Computed values

| Crystal | Space group | Functional | Result |
|---|---|---|---|
| monoclinic ordered Cs1.5K0.5NpTe3 | C2/m, No. 12 | r2SCAN+rVV10 | potassium electric field gradient (Vzz) 0.94 ×10²¹ V/m²; asymmetry parameter of the electric field gradient at K 0.37; absolute value of the nuclear quadrupole coupling constant of potassium 1.37 MHz; highest NQR transition frequency for K 0.700 MHz |
| orthorhombic Rb4PoO | Cmcm, No. 63 | r2SCAN+rVV10 | polonium electric field gradient (Vzz) -9.00 ×10²¹ V/m²; asymmetry parameter of the electric field gradient at Po 0.87; oxygen electric field gradient (Vzz) 2.07 ×10²¹ V/m²; asymmetry parameter of the electric field gradient at O 0.60; absolute value of the nuclear quadrupole coupling constant of oxygen 1.28 MHz; highest NQR transition frequency for O 0.362 MHz |